{"compound": "isolated Co⁰–Cu⁰ atom pair", "system": "lowest electronic state found, unrestricted calculation", "method": "scalar-relativistic r2SCAN", "remark": "spin-contaminated, so the true ground state's may differ", "N↑ − N↓ at 0.8 Å separation": 2, "N↑ − N↓ at 1 Å separation": 0.00, "N↑ − N↓ at 1.1 Å separation": 0.00}
{"compound": "isolated H⁰–Sb⁰ atom pair", "system": "lowest electronic state found, unrestricted calculation", "method": "scalar-relativistic r2SCAN", "N↑ − N↓ at 0.6 Å separation": 2, "N↑ − N↓ at 0.7 Å separation": 2, "N↑ − N↓ at 0.8 Å separation": 2, "N↑ − N↓ at 0.9 Å separation": 2, "N↑ − N↓ at 1 Å separation": 2, "N↑ − N↓ at 1.1 Å separation": 2}
{"compound": "isolated P⁰–Ti⁰ atom pair", "system": "lowest electronic state found, unrestricted calculation", "method": "scalar-relativistic ωB97M-V", "remark": "unlike r2SCAN's", "N↑ − N↓ at 1.1 Å separation": 1, "N↑ − N↓ at 1.4 Å separation": 1, "N↑ − N↓ at 1.5 Å separation": 1}
{"compound": "isolated Ar⁰–Ba⁰ atom pair", "system": "lowest electronic state found, unrestricted calculation", "method": "scalar-relativistic r2SCAN", "N↑ − N↓ at 1.5 Å separation": 2, "N↑ − N↓ at 1.6 Å separation": 0.00, "N↑ − N↓ at 1.8 Å separation": 0.00, "N↑ − N↓ at 2 Å separation": 0.00, "N↑ − N↓ at 2.2 Å separation": 0.00, "N↑ − N↓ at 2.4 Å separation": 0.00}
{"compound": "isolated Sn⁰–Ba⁰ atom pair", "system": "lowest electronic state found, unrestricted calculation", "method": "scalar-relativistic r2SCAN", "N↑ − N↓ at 0.9 Å separation": 4, "N↑ − N↓ at 1 Å separation": 0.00, "N↑ − N↓ at 1.1 Å separation": 0.00, "N↑ − N↓ at 1.2 Å separation": 0.00, "N↑ − N↓ at 1.3 Å separation": 0.00, "N↑ − N↓ at 1.4 Å separation": 0.00}
{"compound": "an isolated pair of neutral Zn and Sb atoms", "system": "lowest electronic state found, spin-unrestricted", "method": "scalar-relativistic CCSD(T)", "remark": "unlike r2SCAN's", "N↑ − N↓ at 2.2 Å separation": 3}
{"compound": "an isolated pair of neutral Ti and Ba atoms", "system": "lowest electronic state found, spin-unrestricted", "method": "scalar-relativistic r2SCAN", "N↑ − N↓ at 0.3 Å separation": 0.00, "N↑ − N↓ at 0.35 Å separation": 2, "N↑ − N↓ at 0.4 Å separation": 2, "N↑ − N↓ at 0.5 Å separation": 2, "N↑ − N↓ at 0.6 Å separation": 2, "N↑ − N↓ at 0.7 Å separation": 0.00}
{"compound": "isolated Cr⁰–Hf⁰ atom pair", "system": "lowest electronic state found, unrestricted calculation", "method": "scalar-relativistic MP2", "remark": "unlike r2SCAN's", "N↑ − N↓ at 0.35 Å separation": 0.00}
{"compound": "isolated Ge⁰–Tc⁰ atom pair", "system": "lowest electronic state found, unrestricted calculation", "method": "scalar-relativistic r2SCAN", "N↑ − N↓ at 0.3 Å separation": 1, "N↑ − N↓ at 0.35 Å separation": 3, "N↑ − N↓ at 0.4 Å separation": 3, "N↑ − N↓ at 0.45 Å separation": 3, "N↑ − N↓ at 0.5 Å separation": 1, "N↑ − N↓ at 0.6 Å separation": 1}
{"compound": "isolated Al⁰–Cd⁰ atom pair", "system": "lowest electronic state found, unrestricted calculation", "method": "scalar-relativistic r2SCAN", "N↑ − N↓ at 0.2 Å separation": 1, "N↑ − N↓ at 0.25 Å separation": 1, "N↑ − N↓ at 0.3 Å separation": 1, "N↑ − N↓ at 0.35 Å separation": 1, "N↑ − N↓ at 0.4 Å separation": 1, "N↑ − N↓ at 0.45 Å separation": 1}
{"compound": "isolated Ni⁰–Se⁰ atom pair", "system": "lowest electronic state found, unrestricted calculation", "method": "scalar-relativistic r2SCAN", "N↑ − N↓ at 1.2 Å separation": 2, "N↑ − N↓ at 1.3 Å separation": 2, "N↑ − N↓ at 1.4 Å separation": 2, "N↑ − N↓ at 1.5 Å separation": 2, "N↑ − N↓ at 1.6 Å separation": 2, "N↑ − N↓ at 1.8 Å separation": 2}
{"compound": "isolated Tc⁰–Bi⁰ atom pair", "system": "lowest electronic state found, unrestricted calculation", "method": "scalar-relativistic LDA", "remark": "unlike r2SCAN's", "N↑ − N↓ at 0.5 Å separation": 2, "N↑ − N↓ at 1 Å separation": 0.00, "N↑ − N↓ at 1.1 Å separation": 0.00, "N↑ − N↓ at 1.2 Å separation": 0.00, "N↑ − N↓ at 1.5 Å separation": 0.00, "N↑ − N↓ at 2.2 Å separation": 2}
{"compound": "an isolated pair of neutral Ag and Pt atoms", "system": "lowest electronic state found, spin-unrestricted", "method": "scalar-relativistic r2SCAN", "N↑ − N↓ at 1.1 Å separation": 5, "N↑ − N↓ at 1.4 Å separation": 1, "N↑ − N↓ at 1.5 Å separation": 1, "N↑ − N↓ at 1.6 Å separation": 1, "N↑ − N↓ at 1.8 Å separation": 1, "N↑ − N↓ at 2 Å separation": 1}
{"compound": "isolated Ne⁰–S⁰ atom pair", "system": "lowest electronic state found, unrestricted calculation", "method": "scalar-relativistic MP2", "remark": "unlike r2SCAN's", "N↑ − N↓ at 0.15 Å separation": 0.00, "N↑ − N↓ at 0.2 Å separation": 0.00, "N↑ − N↓ at 0.25 Å separation": 0.00, "N↑ − N↓ at 0.3 Å separation": 0.00, "N↑ − N↓ at 0.35 Å separation": 0.00, "N↑ − N↓ at 1.8 Å separation": 0.00}
{"compound": "an isolated pair of neutral Cd and Ba atoms", "system": "lowest electronic state found, spin-unrestricted", "method": "scalar-relativistic r2SCAN", "N↑ − N↓ at 1.5 Å separation": 2, "N↑ − N↓ at 1.6 Å separation": 2, "N↑ − N↓ at 1.8 Å separation": 2, "N↑ − N↓ at 2 Å separation": 2, "N↑ − N↓ at 2.2 Å separation": 2, "N↑ − N↓ at 2.4 Å separation": 2}
{"compound": "isolated Si⁰–Hf⁰ atom pair", "system": "lowest electronic state found, unrestricted calculation", "method": "scalar-relativistic MP2", "remark": "unlike r2SCAN's", "N↑ − N↓ at 1.3 Å separation": 0.00}
{"compound": "isolated Tc⁰–Te⁰ atom pair", "system": "lowest electronic state found, unrestricted calculation", "method": "scalar-relativistic r2SCAN", "N↑ − N↓ at 0.8 Å separation": 1, "N↑ − N↓ at 0.9 Å separation": 3, "N↑ − N↓ at 1 Å separation": 3, "N↑ − N↓ at 1.1 Å separation": 3, "N↑ − N↓ at 1.2 Å separation": 3, "N↑ − N↓ at 1.3 Å separation": 1}
{"compound": "an isolated pair of neutral Sc and Br atoms", "system": "lowest electronic state found, spin-unrestricted", "method": "scalar-relativistic CCSD(T)", "remark": "less sure, as one determinant describes the pair poorly; unlike r2SCAN's", "N↑ − N↓ at 1.1 Å separation": 2}
{"compound": "an isolated pair of neutral Cl and Ni atoms", "system": "lowest electronic state found, spin-unrestricted", "method": "scalar-relativistic r2SCAN", "N↑ − N↓ at 0.5 Å separation": 1, "N↑ − N↓ at 0.6 Å separation": 1, "N↑ − N↓ at 0.7 Å separation": 1, "N↑ − N↓ at 0.8 Å separation": 1, "N↑ − N↓ at 0.9 Å separation": 1, "N↑ − N↓ at 1 Å separation": 1}
{"compound": "an isolated pair of neutral Nb and Pd atoms", "system": "lowest electronic state found, spin-unrestricted", "method": "scalar-relativistic PBE0", "remark": "unlike r2SCAN's", "N↑ − N↓ at 0.45 Å separation": 3}
{"compound": "isolated Cu⁰–I⁰ atom pair", "system": "lowest electronic state found, unrestricted calculation", "method": "scalar-relativistic MP2", "remark": "unlike r2SCAN's", "N↑ − N↓ at 0.6 Å separation": 0.00}
{"compound": "isolated O⁰–Zr⁰ atom pair", "system": "lowest electronic state found, unrestricted calculation", "method": "scalar-relativistic r2SCAN", "N↑ − N↓ at 0.15 Å separation": 0.00, "N↑ − N↓ at 0.2 Å separation": 0.00, "N↑ − N↓ at 0.25 Å separation": 2, "N↑ − N↓ at 0.3 Å separation": 2, "N↑ − N↓ at 0.35 Å separation": 2, "N↑ − N↓ at 0.4 Å separation": 2}
{"compound": "isolated Li⁰–Cr⁰ atom pair", "system": "lowest electronic state found, unrestricted calculation", "method": "scalar-relativistic LDA", "remark": "unlike r2SCAN's", "N↑ − N↓ at 0.3 Å separation": 3, "N↑ − N↓ at 1.2 Å separation": 3}
{"compound": "isolated O⁰–Ge⁰ atom pair", "system": "lowest electronic state found, unrestricted calculation", "method": "scalar-relativistic r2SCAN", "N↑ − N↓ at 1 Å separation": 0.00, "N↑ − N↓ at 1.1 Å separation": 0.00, "N↑ − N↓ at 1.2 Å separation": 0.00, "N↑ − N↓ at 1.3 Å separation": 0.00, "N↑ − N↓ at 1.4 Å separation": 0.00}